First-principles data

r2SCAN, of the electrons alone, at long wavelengths run on Zr₃SiO₈ [I4̄2m] finished: double refraction = 0.069, optical index n = 2.149
HSE06, of the electrons alone, at long wavelengths run on CaCrO₄ [I4₁/amd] finished: double refraction = 0.099, optical index n = 1.788
r2SCAN, of the electrons alone, at long wavelengths run on HfSnO4 [P2/c] finished: double refraction = 0.057, optical index n = 2.057
r2SCAN, of the electrons alone, at long wavelengths run on ordered Hf₀.₇₅Zr₀.₂₅O₂ [P1̄] finished: double refraction = 0.087, optical index n = 2.150